Computed values

CdAg2GeSe3S (space group Cm)
functional: PET-MAD-S 1.6+D3(BJ) (machine-learned potential)
K_0: 51 GPa

Cd2HgZnS4 (cadmium mercury zinc sulfide) (space group Pmm2)
functional: Stillinger-Weber (force field)
K_0: 65 GPa